Computed values

Q: What does PBE give for LiFe3C in Pm-3m?
A: The ΔH_f is 0.1 eV/atom.

Q: What does r2SCAN+U give for dibarium ferrite in P4/mmm, tetragonal?
A: The ΔH_f is -2.3 eV/atom.